molybdenum mononitride (MoN) (P6₃/mmc), under biaxial strain of +2.4% in the (11-20) plane
functional: r2SCAN
remark: without LO-TO splitting
highest phonon wavenumber at q = 0 (without LO–TO splitting): 559 cm⁻¹

WVSe₃Te (P3m1)
functional: HSE06+D3(BJ)
density of states within about 0.4 eV of the Fermi energy: 0.106 states/eV per atom
spin polarisation in the vicinity of the Fermi level: -28.16 %
largest local spin magnetic moment μ_spin: 1.238 μ_B

SnPbS₄ (P2₁/c)
functional: LC-ωPBE
remark: doubtful: it includes the strain energy of another functional's geometry
mixing energy relative to PbS₂ and SnS₂ in the Pa-3 structure: 0.697 meV per atom

RuIr₅ (Cmmm), under biaxial strain of +2% in the (001) plane
functional: SevenNet-l3i5 (machine-learned potential)
remark: without LO-TO splitting
highest phonon wavenumber at q = 0 (without LO–TO splitting): 218 cm⁻¹

Ba2AlNbO6 (Fm-3m)
functional: SOGGA
compression modulus: 175 GPa

Sn4SiGe3 (P3m1)
functional: PBEsol
formation enthalpy: 0.06 eV per atom

K₃Hf₂ZrTe₆ (Cm)
functional: MACE-MPA-0 (machine-learned potential)
compression modulus: 33 GPa

YSc₂Au₃ (P4/mmm)
functional: PET-OMat-S (machine-learned potential)
formation enthalpy: -0.83 eV per atom

RbK₂Cu₃Cl₆ (C2/m)
functional: PBEsol
compression modulus: 11 GPa

BaBi2ZrO6 (R-3), at 3 GPa
functional: PBEsol
atomic volume: 16.5 Å³/atom

Sr2ZrO4 (Pbam)
functional: PBEsol
formation enthalpy: -3.20 eV per atom

HfNi5 (Cmmm)
functional: r2SCAN
atomic volume: 11.9 Å³/atom

TiPtCu₂ (Cmcm)
functional: r2SCAN
formation enthalpy: -0.44 eV per atom

HgHfCl₆ (R-3), +3% strain applied along the [0001] axis
functional: r²SCAN+D3(BJ)-ATM
lowest optical-branch frequency at the BZ center (negative for an imaginary mode): 46.39 cm⁻¹
ε∞ (isotropic average): 4.133
n∞ (orientational average): 2.033
signed birefringence (nε − nω): 0.075

carbon (C) (R-3m), +1.2% [1-100]/[0001] shear strain
functional: rVV10
remark: doubtful: the cell may not be fully relaxed
energy relative to the unstrained structure: -0.010 meV per atom
τ: -0.021 GPa

Te₂P₂Se (R-3m)
functional: HSE06+D3
calculated lowest direct bandgap: 0.773 eV

mercury peroxide (HgO₂) (Pa-3)
functional: r2SCAN
lowest optical-branch frequency at the BZ center (negative for an imaginary mode): 40.01 cm⁻¹

AgTaCl6 (R-3)
functional: r2SCAN
electron effective mass: 1.41 m_e

Hf₃Ti₂In (Cmmm), under an applied pressure of 6 GPa
functional: WC
density of states within about 0.2 eV of the Fermi energy: 1.220 states/eV per atom

SeOF2 (Pca21), at 8 GPa
functional: HSE06+D3(BJ)
calculated lowest direct bandgap: 4.849 eV

B2 CoGa (Pm-3m), under biaxial strain of +2% in the (111) plane
functional: WC
density of states within about 0.2 eV of the Fermi energy: 0.741 states/eV per atom
⟨vF⟩: 2.571 10⁵ m/s

Cu₂Ga₂SeS₃ (C2)
functional: r2SCAN
vt (polycrystal): 2.795 km/s
ΘD (elastic): 346.3 K

NbV₃Pt₆Zn₂ (I4mm)
functional: SevenNet-0 (machine-learned potential)
max. Γ phonon freq. (computed cell): 213.7 cm⁻¹
mixing energy relative to V₂Pt₃Zn and Nb₂Pt₃Zn in the P4/mmm structure: 6.264 meV per atom

ZnBiO₂I (I4mm)
functional: PBEsol
formation enthalpy: -1.11 eV per atom